DFT results

We ran vdW-DF2 on atomic nitrogen on the bare Cu(111) surface (coverage 1.14 per nm²) and found that its shortest N-Cu bond length between adsorbate and surface is 1.87 Å.